Calculated properties

K2Cu3Se4O12 (P-1, no. 2), neutral vacancy on the copper sublattice (site 1 of 2), 42-atom supercell by DFT-r2SCAN → mean outward shift of the defect site's first shell of neighbours 0.249 Å, largest shift of a host atom 0.339 Å
W5Mo intermetallic (C2/m, no. 12), (100) slab, film thickness 9.5 Å by DFT-r2SCAN → mean distance to the nearest neighbour 2.649 Å, distance between the film's outermost nuclei 7.589 Å, shortest distance between two atoms 2.598 Å
MgAu8Al2 intermetallic (P-1, no. 2), aluminum-site mercury, site fraction 1/6 by DFT-r2SCAN → density of states within about 0.4 eV of the Fermi level 0.242 states/eV per atom
Sb2Te3Se2 (Cm, no. 8) by rev-vdW-DF2 → elastic Debye temperature 125.6 K
FePtNi2 intermetallic (I-4m2, no. 119) by DFT-r2SCAN → lattice constant a 3.668 Å, lattice constant c 7.282 Å, density 12.49 g/cm³, mean distance to the nearest neighbour 2.584 Å, shortest distance between two atoms 2.584 Å
indium bismuth telluride (InBi2Te4) (R-3m, no. 166), neutral interstitial bismuth, 28-atom cell, chemical potentials of the pure elements by MACE-MPA-0 (machine-learned potential) (remark: doubtful: it includes the strain energy of another functional's geometry) → defect formation energy 1.70 eV
cesium chromium vanadium chloride (CsCrVCl6) (P312, no. 149), (11-20) slab, film thickness 6.2 Å by DFT-r2SCAN → electron affinity 4.97 eV
barium yttrium molybdenum oxide (Ba3Y2MoO9) (P-3m1, no. 164), neutral vacancy on the barium sublattice (site 1 of 2), 30-atom supercell by r2SCAN+rVV10 → net spin moment of the cell 2 μB, largest spin moment on one atom 0.388 μB